DFT results

Al4TaTi3 (No. 12), neutral H_i defect, cell size N_atoms = 32; PBEsol; density of electronic states g(E) within roughly 0.4 eV on either side of the Fermi level 0.714 states/eV per atom
Ga3Y (No. 221); r2SCAN; heat of formation -0.55 eV/atom
Ti3Ta4SiC4 (P3m1), Hf substituting for Ta (site 1 of 4), 1 in 16; r²SCAN+SOC (remark: doubtful: it includes the strain energy of another functional's geometry); substitution energy E_sub -0.39 eV
ordered PtS0.2Se0.8Te (No. 156), P_Se defect (site 4 of 4), 1-in-12 replacement; rVV10; substitution energy E_sub 0.31 eV
Ag4TeSe5 (I4/m); r2SCAN; atomic volume 21.9 Å³ per atom
SnY5Te4 (No. 87), neutral V_Te defect, cell size N_atoms = 30; HSE06; density of electronic states g(E) within roughly 0.4 eV on either side of the Fermi level 0.431 states/eV per atom
PbMnTeO6 (No. 149); LDA+U (remark: not the ground state); conduction-band effective mass 0.85 m_0
ZnW4Ta5 (No. 123), (1 0 1) face, film thickness 12.7 Å; HSE06; calculated band-gap energy 0.00 eV